DFT results

4H-silicon carbide, substitutional La impurity at the C site (La_C), 4H, La on the C(h) site, relaxed off-center, q = +2, 1 unpaired electron, 1×10²⁰ cm⁻³, no free-carrier scattering by HSE06 (partly with r2SCAN force constants) + T-matrix and Boltzmann transport (remark: the same calculation in r2SCAN missed its lab check on dopants that give free carriers; leaves out scattering by the defect's spin or reorientation; from a small supercell, whose images affect the defect strongly) → mean phonon-defect scattering rate from the mass change alone (2 THz) 2.0 ns⁻¹, mean phonon-defect scattering rate from the mass change alone (3 THz) 18 ns⁻¹, mean phonon-defect scattering rate from the mass change alone (4 THz) 170 ns⁻¹, mean phonon-defect scattering rate from the mass change alone (6 THz) 220 ns⁻¹, mean phonon-defect scattering rate from the mass change alone (8 THz) 73 ns⁻¹, mean phonon-defect scattering rate from the mass change alone (12 THz) 77 ns⁻¹